Calculated properties

α-cristobalite SiO2(101) surface with 4.9 single silanol groups/nm², reaction O-SnI3* + H2O → O-SnI2(OH)* + HI (co-reactant's ligand exchange; following O-H* + SnI4 → O-SnI3* + HI; the grafted Sn is bonded to one O of the surface), periodic cell with a 1.63 nm² cross section by r2SCAN+rVV10 → final length of the Sn-O bond formed in the reaction 1.96 Å, final length of the H-O bond formed in the reaction 0.98 Å
hydroxylated rutile SnO2(110) at terminal and bridging OH coverages of 4.7 and 4.7 per nm², reaction O-H* + Sn(iPr)(NMe2)3 → O-Sn(iPr)(NMe2)2* + HNMe2 (first ligand exchange), 1.29 nm² slab cell by r2SCAN+rVV10 (remark: other bonds change too; sensitive to the slab's thickness) → Sn–O distance for the bond formed in the reaction, in the product 2.04 Å